DFT results

DFT-HSE06 predicts that the (110) surface of Hf2FeCu [P4/mmm] (4.4 Å film) (remark: doubtful) has a work function Φ of 3.82 eV. r²SCAN+rVV10 predicts that LaFeSi3 (100) [I4mm, No. 107] (8.3 Å film) (remark: doubtful: the cells may be in different spin or electronic states, so their differences needn't come from the stated change) has a work function Φ of 3.95 eV. HISS+SOC predicts that HfCuGe2 (100) [P4/nmm, No. 129] (9.4 Å film) has a work function Φ of 4.52 eV. BEEF-vdW predicts that HfCoSi (001) [Pnma, No. 62] (14.0 Å film) has a work function Φ of 3.84 eV.